Simulation summary

compound & case & theory & remark & net GPC (Ir, 200 °C) [atoms/nm²] \\
\hline
thermal-mode ALD Ir on Ir(111) (precursor: IrH(PF₃)₄, co-reactant: O₃) & doses: 10 Pa for 2 s then 100 Pa for 10 s, with 5 s purges & a mean-field microkinetic model on r2SCAN+rVV10//rev-vdW-DF2 (worse than guessing on published processes) & this model missed its lab check; saturation is unsure, as dense layers rebuild the surface; self-limited growth & 4.2 \\